At the GGA-PBEsol level, MgGeN2 in P3m1 (remark: doubtful) shows a ΔE_f of -0.5 eV/atom.
According to r²SCAN, an ultrathin sheet of B₃P₂N has a mean 2D Young's modulus of 173.7 N/m.
At the GGA-PBEsol level, InPtZn in Imma (uniaxially strained by -2.4% along [001]) shows a V/N of 17 Å3/atom.
At the DFT-LDA level, SnSe₂O₆ in Pa-3 shows a theoretical electronic band gap of 2.9 eV.
According to GGA-PBEsol, MoRuSe2Te2 in P2/m has a DOS within ~0.2 eV of E_F of 0.470 states/eV per atom.
At the PBE+D3(BJ) level, ordered In₀.₅Ga₀.₅S in R3m shows a minimum optical phonon frequency ω_min at the Γ point (imaginary modes negative) of 56.21 1/cm.
According to r²SCAN, Ag2Si2O5 in P2 (remark: doubtful) has a direction-averaged hole mass m_h (harmonic mean) of 3.385 m0.
At the GGA-PBE level, RuCo₃Si₄ in R3 ([0001]–[1-100] shear strain: +4.5%) shows a DOS within ~0.2 eV of E_F of 0.639 states/eV per atom, a spin polarization near E_F of -25.56 % and a largest atomic spin magnetic moment of 0.184 Bohr magnetons.
At the r²SCAN level, Cu3Sn in P63/mmc (-1.5% uniaxial strain along [1-100]) (remark: doubtful) shows a DOS within ~0.2 eV of E_F of 0.275 states/eV per atom.
According to r2SCAN+D3(BJ), In₃GaTe₂Se₂ in P3m1 (uniaxially strained by +2% along [1-100]) has a V/N of 32 Å3/atom.
At the GGA-PBEsol level, MgZnBi₄O₁₂ in Pm (biaxially strained by +0.8% in the (001) plane) shows a strain energy of 1.077 meV atom⁻¹ and an average in-plane stress (tensile positive) of 1.562 GPa.
At the CHGNet 0.3.0+D3(BJ) (machine-learned potential) level, ordered HgS₀.₅Se₀.₅ in R3m shows a G_H of 9.14 GPa, an aggregate Young's modulus Y (VRH) of 25.93 GPa, an elastic stiffness constant C11 of 68.45 GPa, an elastic stiffness constant C12 of 46.01 GPa, an elastic stiffness constant C13 of 44.70 GPa and an elastic stiffness constant C33 of 67.41 GPa.
At the GGA-PBEsol level, ordered NiGe₀.₂₅Si₀.₇₅ in R3 (biaxially strained by +1.5% in the (0001) plane) shows a theoretical electronic band gap of 0.0 eV.
At the GGA-PBEsol level, CdZn₅O₆ in R3 shows a V/N of 12 Å3/atom.
According to PET-OMat-S (machine-learned potential), MnFePd₂ in P4/mmm (remark: not the ground state; without LO-TO splitting) has a top zone-centre optical mode of 225 1/cm.
According to r²SCAN, YSc₂N₃ in I4/mmm (remark: without LO-TO splitting) has a top zone-centre optical mode of 603 1/cm.
At the GGA-PBE level, an ultrathin sheet of Sn₂PtS₂Se₄ (+0.8% equibiaxial in-plane strain) shows an ionization potential of 6.0 eV.
At the GGA-PBEsol level, rock-salt ZrN in Fm-3m (-1.2% biaxial strain in the (001) plane) shows a minimum optical phonon frequency ω_min at the Γ point (imaginary modes negative) of 487.6 1/cm.
At the GGA-PBE level, Al3GaBi4 in P-43m (-0.5% biaxial strain in the (001) plane) shows a V/N of 34 Å3/atom.
At the PET-OMat-S+D3(BJ) (machine-learned potential) level, InGaAlAs₃ in Cm shows a bulk modulus K of 64 GPa.
At the r²SCAN level, ordered Mg₀.₅Zn₀.₅O in R-3m shows a bulk modulus K of 179 GPa.
At the DFT-LDA level, CaBi₂Pb in P4/mmm (uniaxially strained by -0.5% along [100]) shows a DOS within ~0.2 eV of E_F of 0.586 states/eV per atom, an average Fermi velocity of 6.829 10⁵ m/s, a strain energy of 0.029 meV atom⁻¹ and a uniaxial stress (tension positive) of -0.069 GPa.
According to DFT-LDA, antifluorite Rb2S in Fm-3m has an electron band mass of 0.32 m0.
According to DFT-LDA, ordered Zr₀.₅Ti₀.₅Ge in R-3m (uniaxially strained by +1.6% along [0001], zero transverse strain) has a DOS within ~0.2 eV of E_F of 0.298 states/eV per atom.
According to DFT-LDA, ordered Mo₀.₅W₀.₅O₃ in P4/mmm ((001)-plane biaxial strain: +1.5%, cell clamped out of plane) (remark: without LO-TO splitting) has a top zone-centre optical mode of 953 1/cm.
According to GGA-PBE, ditin trioxide in P2₁/c has a theoretical smallest valence-to-conduction band gap at the same k-point of 1.458 eV.
At the PET-OMat-S (machine-learned potential) level, BaTiSe2H2 in Pmm2 shows a ΔE_f of -0.8 eV/atom.
At the r²SCAN level, YScO3 in R-3c shows a ΔE_f of -3.8 eV/atom.
According to SCAN, SbBP2 in P3m1 (remark: doubtful: it includes the strain energy of another functional's geometry) has a ΔE_f of 0.3 eV/atom.
According to DFT-LDA, titanium(II) sulfide in P6₃/mmc ((0001)-plane biaxial strain: +2.25%, cell clamped out of plane) has a minimum optical phonon frequency ω_min at the Γ point (imaginary modes negative) of 246.6 1/cm.
At the LDA (VWN) level, AgIn in P-6m2 ((11-20)-plane biaxial strain: +2%, cell clamped out of plane) shows a DOS within ~0.2 eV of E_F of 0.302 states/eV per atom and an average Fermi velocity of 11.14 10⁵ m/s.
At the rVV10 level, boron nitride in P6₃/mmc (biaxially strained by +2.4% in the (0001) plane) (remark: doubtful) shows a c lattice constant of 6.715 Å. As measured, unstrained BN (hexagonal (layered), P63/mmc) has a = 2.504, c = 6.661 Å.